Crystal, Symmetry, System, Method, Result
GaAl4As2Sb3, I-4m2, "(100) surface, 6.3 Å film", HISS, EA 4.79 eV
ZnAlAsS, #160, -, DFT-r2SCAN, volume 21.3 Å3/atom
BaMgAgGe2 (100), #119, 6.8 Å slab, DFT-r2SCAN, workfunction 3.54 eV
BaScSi, #129, "Al at the Si position, substitution level 1/8", PET-OMat-S (machine-learned potential), substitution energy 0.96 eV
SrHN (110), #62, 10.4 Å slab, DFT-PBEsol, theoretical bandgap 1.50 eV
MgZnO2, #21, "Al at the Zn position (site 2 of 2), substitution level 1/12", DFT-PBEsol, substitution energy -2.65 eV
AsOF, #14, "Ge at the As position, substitution level 1/8", GW (G0W0 from r2SCAN), theoretical energy separation between the highest filled and lowest empty states 3.542 eV
Mg2AgGaSe4, I-42m, "(100) surface, 6.0 Å film", mBEEF, EA 4.43 eV
Ga3SiSn4Bi4, #8, -, DFT-PBEsol, crystallographic density Dx 8.648 g cm⁻³; mean nearest-neighbor separation 2.982 Å; lattice parameter a 10.03 Å; unit cell dimension b 10.06 Å; c 6.393 Å; conventional unit cell angle β 112.8 degrees
Hf5Mn4Fe, #123, -, DFT-PBEsol, net magnetic moment μ 0.27 Bohr magnetons per atom
Fe6Ga2Al, #12, -, r2SCAN+rVV10, density of states within about 0.4 eV of the Fermi energy 0.392 states/eV per atom; near-EF spin polarization -31.41 %; maximum atom-resolved spin moment 2.720 Bohr magnetons
Pt4S3Se3Te2, #1, "As at the Te position (site 1 of 2), substitution level 1/4", MS-B86bl, density of states within about 0.4 eV of the Fermi energy 0.286 states/eV per atom